DFT results

| Formula | Symmetry | System | Functional | Remark | Result |
|---|---|---|---|---|---|
| diamond cubic Si | Fd-3m | B on Si's site next to Te on Si's site, in its lowest form at each charge | r2SCAN | - | lowest eigenvalue of the elastic dipole tensor in charge state 0 (positive for lattice expansion) -3.4 eV; intermediate principal elastic dipole component, charge 0 (sign convention: positive = expansive) -3.4 eV; largest principal value of the elastic dipole tensor in charge state 0 (positive for lattice expansion) -1.3 eV |
| wurtzite AlN | P63mc | Hf on Al's site next to a vacancy of Al, in its lowest form at each charge | r2SCAN | not checked against measurements | (0/-1) thermodynamic transition level above the valence band edge 1.46 eV; d(E_T − E_V)/dp, 0/-1 level -1 meV/GPa; pressure derivative of the (0/-1) level depth below the conduction-band minimum 43 meV/GPa |